Simulation summary

Within DFT-HSE06, WNbRuNi [Pmmm] is found to have a ΔE$_{f}$ of -0.05 eV per atom. MgZrIrMn [F-43m] was studied in DFT-HSE06, where its ΔE$_{f}$ equals -0.51 eV per atom. Within DFT-r2SCAN, Al$_{2}$CO (aluminum monoxycarbide) [P-4m2] (biaxially strained by +4.5% in the (001) plane) is found to have an out-of-plane strain normal to (001) of -6.479 %. Within OFR2, ZrSnTe [P4/nmm] is found to have a ΔE$_{f}$ of -0.78 eV per atom. Cu$_{2}$CdSiSe$_{2}$Te$_{2}$ [Fmm2] was studied in DFT-r2SCAN, where its m$_{e}$* equals 0.10 mₑ. Co$_{7}$Ag [Fm-3m] (at the lattice parameters of Co$_{7}$Cu) was studied in DFT-HSE06, where its net spin moment equals 1.75 μB per atom. Within PBEsol on HSE06 bands with spin–orbit coupling, Ga$_{4}$C$_{2}$SSe [I-4] is found to have a directionally averaged electron mobility at room temperature of 263.1 cm²/Vs, an ab-plane electron mobility μ$_{e}$ at room temperature of 309.6 cm²/Vs, a c-axis component of the electron mobility tensor at room temperature of 170.0 cm²/Vs, a Tr(μ$_{h}$)/3 at room temperature of 91.83 cm²/Vs, a basal-plane hole mobility at room temperature of 96.44 cm²/Vs and a hole drift mobility μ$_{p}$ (∥ c, T = 300 K) of 82.61 cm²/Vs. Mo2Ru3Al2Rh [Amm2] was studied in PET-OMat-S (machine-learned potential) (remark: without LO-TO splitting), where its maximum zone-center phonon frequency (no LO-TO splitting) equals 377 cm-1. Within PET-MAD-S 1.6 (machine-learned potential), SrMg$_{2}$Sn$_{2}$ [I4/mmm] is found to have a ΔE$_{f}$ of -0.31 eV per atom. Within DFT-PBEsol, Mg$_{3}$Zn$_{2}$S$_{3}$Se$_{2}$ [R3m] (uniaxially strained by -0.75% along [1-100]) is found to have a lowest zone-centre optic mode frequency (negative when imaginary) of 31.59 cm-1, a relative permittivity ε$_{r}$ (electronic contribution, averaged over directions) of 5.269 and a mean long-wavelength refractive index of 2.296. Within MACE-MPA-0 (machine-learned potential), LaHf$_{2}$Al$_{4}$ [I4/mmm] is found to have a bulk modulus B$_{0}$ of 84 GPa. Li2SnSe3 [Imm2] was studied in SG4, where its lowest zone-centre optic mode frequency (negative when imaginary) equals 38.67 cm-1. Within DFT-PBEsol, Pd$_{3}$Se$_{2}$ [R32] (at 7.5 gigapascals) is found to have a lowest zone-centre optic mode frequency (negative when imaginary) of 131.0 cm-1. Al2PAs [R3m] was studied in TM, where its ΔE$_{f}$ equals -0.46 eV per atom. MgCd$_{4}$S$_{2}$Se$_{3}$ [R3m] was studied in DFT-r2SCAN, where its hole effective mass (harmonic mean over directions) equals 0.367 mₑ. Within DFT-HSE06, FrK2F3 [P-3m1] (+2.4% uniaxial strain along [0001], other dimensions held) is found to have a lowest zone-centre optic mode frequency (negative when imaginary) of 45.27 cm-1. Within DFT (LDA), TaRuAl [I4mm] is found to have a ΔE$_{f}$ of -0.43 eV per atom. AgCNS [R3m] was studied in HSE06+BSE, where its exciton binding energy (lowest direct state) equals 0.706 eV, its photon energy of the first optically allowed exciton resonance equals 3.110 eV and its refractive index at 589 nm including excitonic effects equals 2.066. Within TPSSh, Mg$_{3}$CdZn$_{2}$O$_{6}$ [P3m1] is found to have a computed band gap of 1.42 eV. Within GW (G0W0 from r2SCAN), MgCd4Se2Te3 [R3m] (at 6 GPa) is found to have a computed band gap of 1.54 eV. CsAcSe$_{2}$ [P6$_{3}$/mmc] was studied in DFT-PBEsol, where its m$_{e}$* equals 0.53 mₑ. Within BEEF-vdW, Co$_{2}$CrTe$_{4}$ [P-42m] (remark: not the ground state; doubtful) is found to have a bulk modulus B$_{0}$ of 14 GPa. Rb2HfIBr5 [I4mm] (+2.25% shear strain between [110] and [001]) was studied in DFT-PBEsol, where its E$_{strained}$ − E$_{unstrained}$ equals 0.430 meV atom⁻¹ and its shear component of the stress tensor equals 0.177 GPa. Within PBEsol+DMFT, LaCuO3 [R-3c] (-1.2% uniaxial strain along [11-20]) is found to have a largest persistent d-electron local moment in the paramagnet of 0.111 μ_B, a maximum instantaneous local moment of a d shell of 0.942 μ_B and a quasiparticle mass enhancement of 1.317.